DFT results

Ta0.63Zr0.37 metallic glass by r²SCAN (remark: a learned potential made the glass; some cells are partly ordered; not converged) => Seebeck coefficient S at 300 K 3.3 uV/K
a-Sn0.69Zn0.25Ga0.06O1.72 by r2SCAN+rVV10 (remark: a learned potential made the glass) => mean Born effective charge of gallium 3.20 e, mean Born effective charge of oxygen -2.08 e, mean Born effective charge of tin 4.08 e, mean Born effective charge of zinc 2.24 e